1. rhombohedral ordered LiCd0.5Zn0.5P (R3m), -4.5% uniaxial strain along [1-100], other dimensions held: DFT (PBE) hole effective mass mh* harmonically averaged over directions 0.246 mₑ, strain energy 13.89 meV/atom, uniaxial stress (tension positive) -5.767 GPa
2. beta-quartz silica, +1% biaxial strain in the (0001) plane: HSE06@PBE calculated band gap 7.4 eV [expt.: unstrained SiO2 (phase not stated): band gap = 9.0 eV (300 K)]
3. Pb3Sn2S2Se3 (R-3m), +3% biaxial strain in the (10-10) plane: DFT (PBE) average volume per atom 29 Å^3/atom
4. orthorhombic ordered ZnS0.5Se0.5 (Ima2): PBE+D3 (remark: doubtful: it includes the strain energy of another functional's geometry) total-energy difference E − E(ordered P-4m2) 1.606 meV/atom